First-principles data

When ZrBi2Sb in Cmc21 is calculated with HSE06, the elastic Debye temperature θ_D is 223.8 K.